{"formula": "BaLaNi2P2", "sg": "P-3m1", "xc": "r2SCAN meta-GGA", "N(E) within ~0.2 eV of EF [states/eV per atom]": 0.371}
{"formula": "CsCo2P2", "sg": "I4/mmm", "xc": "DFT-LDA", "N(E) within ~0.2 eV of EF [states/eV per atom]": 0.451}
{"formula": "TiRhAg2", "sg": "I4/mmm", "case": "external pressure of 4.5 GPa", "xc": "rev-vdW-DF2", "N(E) within ~0.2 eV of EF [states/eV per atom]": 0.438, "avg. Fermi velocity vF [10⁵ m/s]": 3.989}
{"formula": "Ga2NP", "sg": "P3m1", "xc": "PBEsol+D3(BJ)", "remark": "doubtful: the average over energy may be far from the value at the Fermi level itself, and can even change the other way", "N(E) within ~0.2 eV of EF [states/eV per atom]": 0.082}